formula, space group, case, functional, remark, result
dissociation of adsorbed HBr into adsorbed Br and H on the Al-terminated γ-TiAl(110) surface, -, -, harmonic transition-state theory on RPBE//rev-vdW-DF2, -, "log10 of the forward rate constant in s⁻¹ at 200 °C 11.7; log10 of the forward rate constant in s⁻¹ at 300 °C 11.7; log10 of the forward rate constant in s⁻¹ at 400 °C 11.8; log10 of the reverse rate constant in s⁻¹ at 300 °C, per site at unit coverages -0.5; base-10 logarithm of the reactive sticking coefficient at 300 °C -2.6"
Hf0.5Zr0.5O2 in space group Pca2₁ (No. 29), -, "lattice-matched to the polar phase's (001) plane under -1% biaxial strain, own minimum-energy orientation, cation disorder from a single Hf16Zr16O64 SQS", DFT (LDA), not checked against measurements, "pseudocubic lattice parameter, shortest axis 4.947 Å; second-longest pseudocubic lattice parameter 5.049 Å; length of the longest pseudocubic cell edge 5.146 Å"
amorphous ternary oxide containing indium and gallium in a mole ratio of 1 to 2, -, "In atom (neighbours O at 2.10, 2.11, 2.12, 2.18 and 2.29 Å; nearest metal Ga at 3.22 Å; 3.1 Å from the defect) at an O vacancy (charge +1; the missing O was bonded to 1 In and 2 Ga; nearest metals In at 2.1 Å, Ga at 2.3 Å, Ga at 2.4 Å, In at 3.1 Å and Ga at 3.5 Å)", HSE06 on r2SCAN geometries, not checked against measurements; a learned potential made the glass; this method's Ga and In couplings were 30 to 70% too small in two measured radicals; the isotropic part lacks core polarization; this form is never the stable one in HSE06, ¹¹⁵In isotropic hyperfine coupling constant 145 MHz; smallest-magnitude principal value of the ¹¹⁵In hyperfine tensor 141 MHz; ¹¹⁵In A-tensor principal value (middle by absolute value) 142 MHz; ¹¹⁵In hyperfine coupling tensor principal component (largest in magnitude) 153 MHz
Al, Fm-3m, "in shear on (110) along [1-10], other stresses relaxed", DFT-r2SCAN, not checked against measurements; in r2SCAN an instability sets in before the peak, critical engineering shear strain at the stress peak 20 %
amorphous In-Zn oxide (In:Zn = 1:2), -, "In atom (neighbours O at 2.07, 2.13, 2.14, 2.16 and 2.31 Å; nearest metal Zn at 3.04 Å; 4.37 Å from the defect) at an O vacancy (charge +1; the missing O was bonded to 3 Zn; nearest metals Zn at 1.7 Å, Zn at 1.8 Å, Zn at 2.1 Å, Zn at 2.9 Å and Zn at 3.2 Å)", DFT-r2SCAN, not checked against measurements; a learned potential made the glass; it may ionize in a larger cell; this method's Ga and In couplings were 30 to 70% too small in two measured radicals; the isotropic part lacks core polarization; this form is never the stable one in HSE06, ¹¹⁵In isotropic hyperfine coupling constant 85.5 MHz; smallest-magnitude principal value of the ¹¹⁵In hyperfine tensor 84.4 MHz; ¹¹⁵In A-tensor principal value (middle by absolute value) 84.9 MHz; ¹¹⁵In hyperfine coupling tensor principal component (largest in magnitude) 87.3 MHz
amorphous ternary oxide containing gallium and zinc in a mole ratio of 1 to 5, -, nearest metal to an H on metal at an O vacancy holding one H (charge +1), LAK ΔSCF on r2SCAN geometries, "not checked against measurements; a learned potential made the glass; without the cell's charged background, about 0.2 eV higher per unit of positive charge; some sites include a lasting rearrangement of the glass", "Zn 2p XPS binding-energy shift from the element's average in the defect-free film (mean over 4 Zn-occupied sites) 0.33 eV; Zn 2p BE shift vs. the defect-free film's Zn mean (lowest of 4 Zn sites) 0.02 eV; highest zinc 2p binding-energy shift among the 4 sites occupied by zinc, with that element's mean in the defect-free film taken as zero 0.67 eV"
polar orthorhombic (Pca21) Hf0.5Zr0.5O2 with Ga on 6.25% of the cation sites and compensating vacancies on 1.56% of the O sites, -, "(111) film at +2% biaxial strain, one quasi-random Hf15Zr15Ga2O63 cell, single domain, axis 1 the long one and 3 along the polarization as counted from fluorite", DFT-PBEsol, not checked against measurements; functionals disagree widely, "piezoelectric modulus d33,f of a laterally clamped film along the surface normal -0.39 pm/V"
silicon (Si), -, "interstitial Ni complexed with a S substitutional (Ni_i–S_Si), net spin moment: 1 μB for charge +1, 0 μB for charge 0, metastable defect configuration for charge +1", DFT-HSE06, it has rearranged away from the named sites; such values missed their lab check, photoluminescence linewidth at 0 K for recombination of a conduction-band electron with the defect in charge state +1 0.13 eV; PL band width W(0 K) for hole capture by the 0 state 0.13 eV
gaseous BCl(acac), -, name: (acetylacetonato)chloroboron, ωB97M-V//ωB97X-D3(BJ), not checked against measurements, adiabatic electron affinity 0.30 eV
monoclinic HfO2, P21/c, "C on O's site next to F on O's site, charge +2, spin 1/2, on the O site with 3 Hf at a mean 2.08 Å and the O site with 3 Hf at a mean 2.08 Å, about C1 symmetry, nucleus: O with 3 Hf at 2.05 to 2.13 Å, 2.77 Å from the atom with the most spin", r2SCAN on HSE06 geometries, in a test radical the isotropic part was over 25% off the all-electron value, a_iso(¹⁷O) -8.16 MHz; anisotropic ¹⁷O hyperfine coupling constant b (A∥ = a + 2b) -3.75 MHz
Al3Ti, I4/mmm, "free-standing 1.07 nm thick (001) film, D022 structure, 5 atomic layers, both faces Al-terminated, 300 K, current along [110]", RPBE on rescaled r2SCAN geometries, not checked against measurements, ballistic conductance per unit width 5.62 G₀/nm; Sharvin conductance per unit area 0.402 ×10¹⁵ S/m²; ratio of ballistic conductance per cross-sectional area to that of the bulk 0.839; electrical conductivity normalized to the bulk value for the same constant relaxation time 0.569
Ag, Fm-3m, Zr on Ag's site at the intrinsic stacking fault on (111), RPBE on rescaled r2SCAN geometries (VASP), not checked against measurements, "segregation energy at the site closest to the fault plane (negative = bound) 0.025 eV; ΔE_seg (most favorable site near the fault, negative = segregation favored) 0.003 eV"
gaseous Cu(OMe), -, name: methoxocopper, ωB97M-V without VV10//ωB97X-D3(BJ), not checked against measurements, isotropic static electronic polarizability 6.67 Å³
gas-phase reaction Si2H6 → SiH2(SiH3) + H, -, -, a collision-limit estimate on ωB97M(2)//PBE0-D3(BJ), not checked against measurements, upper bound on log10(k∞/s⁻¹) at 200 °C -23.7; upper bound on log10(k∞/s⁻¹) at 300 °C -16.5; upper bound on log10(k∞/s⁻¹) at 400 °C -11.4
the gas-phase dissociative electron attachment e⁻ + MnF2 → MnF⁻ + F, -, -, ωB97M-V//ωB97X-D3(BJ), not checked against measurements, 0 K thermochemical limit for the reaction 4.25 eV
rutile TiO2 with 1 Ti replaced by Be and 2 by Ta in a supercell of 16 formula units, -, "most stable of the configurations tested, unstressed, monoclinic Cm, axes as in ideal rutile with a ≤ b", DFT (LDA), "not checked against measurements; the rutile cell is partly reconstructed; the rutile cell can't hold a distortion that may lower it; the cell is polar, so this may be a frozen ferroelectric's response; undoped rutile TiO2 comes out much too soft; includes local shifts around the defects", ionic polarization P_ion (nominal charges) 14.5 μC cm⁻²
the gas-phase reaction [Li(OMe)]2 → 2 Li(OMe), -, -, a collision-limit estimate on r2SCAN-D4//PBE0-D3(BJ), not checked against measurements, upper bound on log10(k∞/s⁻¹) at 200 °C -9.3; upper bound on log10(k∞/s⁻¹) at 300 °C -4.8; upper bound on log10(k∞/s⁻¹) at 400 °C -1.6
decomposition of adsorbed CCHC(O)CHCC to adsorbed CCCHCO and adsorbed CHC on the Mo(110) surface, -, -, harmonic transition-state theory on optB88-vdW//rev-vdW-DF2, the same calculation in rev-vdW-DF2 missed its lab check on barriers, "log10 of the forward rate constant in s⁻¹ at 200 °C 2.0; log10 of the forward rate constant in s⁻¹ at 300 °C 4.0; log10 of the forward rate constant in s⁻¹ at 400 °C 5.4; log10 of the reverse rate constant in s⁻¹ at 300 °C, per site at unit coverages -0.5"
the gas-phase dissociative ionization e⁻ + Sn(nBu)Cl2 → Sn(nBu)Cl⁺ + Cl + 2 e⁻, -, -, PBE0-D3(BJ)//ωB97X-D3(BJ), not checked against measurements, 0 K thermochemical limit for the reaction 10.41 eV
rutile TiO2, P42/mnm, "Fe on Ti's site, charge -2, spin 2, about D2h symmetry, nucleus: O with 2 Ti at 1.86 Å and 1 Fe at 2.10 Å, 2.1 Å from the atom with the most spin, mean of 4 alike", r2SCAN on HSE06 geometries, in a test radical the isotropic part was over 25% off the all-electron value, a_iso(¹⁷O) -10.4 MHz; anisotropic ¹⁷O hyperfine coupling constant b (A∥ = a + 2b) -1.63 MHz
PF3 adsorbed on Ru(0001) precovered with 2.5 I per nm², -, 1.59 nm² cell, RPBE//rev-vdW-DF2, the same calculation in rev-vdW-DF2 missed its lab check on clean surfaces; the layer rearranges into a lower form than its reference; the search may have missed a lower arrangement of the layer, Ead (negative = bound) -1.20 eV
F-for-O substitution in the amorphous Al2O3 layer of an W(110)-electrode stack, -, "N = 8.8×10¹³ cm⁻², 1.9 Å from the electrode's outermost plane at interface 1, site with 1 Al and 3 W bonds", DFT-r2SCAN, one site in one model; only its sign was checked against measurements, ΔSBH for electrons (positive = increase in effective work function) -0.13 eV
tungsten disilicide (WSi2), I4/mmm, -, RPBE on rescaled r2SCAN geometries, not checked against measurements, "area-normalised bulk conductance in the ballistic limit ([010] direction, 300 K) 0.131 ×10¹⁵ S/m²"
distorted cubic TaN(100) without adsorbates, -, "surface Ta atom (bonded to 5 N, and to O of the adsorbate; 0.6 Å below the adsorbate-free surface's top heavy atom) beside intact adsorbed H2O2, areal coverage of 0.65 per square nanometer", RPBE ΔSCF on r2SCAN+rVV10 geometries, "its lab check passed, but had no case like this; the thin slab distorts; the surface is metastable, as it has a lower form; the slab is probably too thin, so it may be 0.4 eV off; its calibration, in a metal, may not carry over; at best metastable, as a reacted form is lower", Ta 4f7/2 core-electron binding energy (CEBE) from EF on a scale anchored to one measured line 23.74 eV